DFT results

low-density a-InGaZnO4 model with ρ = 5.24 g·cm⁻³, Ga atom (bonded to 4 O; 3.38 Å from the defect) at interstitial H (charge +1; as a hydroxyl; nearest metals In at 2.8 Å, Zn at 2.9 Å, In at 3.0 Å, Zn at 3.0 Å and In at 3.1 Å) by r²SCAN (remark: such values missed their lab check; a learned potential made the glass; includes a lasting rearrangement of the glass) => C_Q(⁷¹Ga) 17.5 MHz, quadrupolar asymmetry 0.43